Computed values

bare Cu(111), surface Cu atom (bonded to H and 9 Cu, and to Si of the adsorbate; 0.2 Å above the adsorbate-free surface's top heavy atom) beside the adsorbed product of the step SiH2* → SiH* + H* (earlier: SiH4 dissociates at its bond to H, then the fragment gives H to the face), coverage 1.14 per nm² by RPBE ΔSCF on r2SCAN+rVV10 geometries (remark: its lab check passed, but had no case like this; the product may have lower forms) → Cu 2p3/2 BE (vs. EF, one-point calibration to experiment) 932.72 eV, Cu 2p3/2 BE shift from the substrate signal -0.09 eV
clean Cu2O(111), surface Cu atom (bonded to O, and to Br of the adsorbate; 0.6 Å below the adsorbate-free surface's top heavy atom) beside reacted HBr (split into Br (on Cu) and H (on O)), coverage 0.81 per nm² by PBEsol ΔSCF on r2SCAN+rVV10 geometries (remark: its lab check passed, but had no case like this; another termination may be more stable; the surface is metastable, as it has a lower form; includes a rearrangement of the slab; its calibration, in a metal, may not carry over; other products may be lower; less sure for a transition metal in a compound) → Cu 2p3/2 binding energy (referenced to the vacuum level of the adsorbate-free surface, calibrated to one measured line) 937.62 eV